Simulation summary

compound & space group & case & theory & result \\
\hline
C22H18B2 & P21/c, no. 14 & P = 4 GPa & non-SCC DFTB+LJ (tight binding) & electron effective mass 6.55 electron masses \\
CoAg2Al2 & Imm2, no. 44 & - & GGA-PBEsol & density of states within about 0.2 eV of the Fermi level 0.424 states/eV per atom \\
Zn3BN3 & P4/mmm, no. 123 & - & HSE & density of states within about 0.2 eV of the Fermi level 0.022 states/eV per atom \\
K2SrMnV2O8 & P-3m1 & - & HSE & computed band gap 4.3 eV \\